With DFT (r2SCAN), we obtain for an O vacancy with added H near the interface of monoclinic HfO2(001) on amorphous SiO2 (defect depth 2.5 Å from interface 1, host m-HfO2) (remark: one site in one model; shallow levels aren't counted; the passivant doesn't stay bonded at the defect; a nearby site is lower; a lower state of another sort isn't counted; includes a wider rearrangement of the stack; its depth differs with its charge) a most stable charge state for EF at the valence band maximum of monoclinic HfO2 of 3 e and a thermodynamically stable charge q with EF at EC of monoclinic HfO2 of -1 e.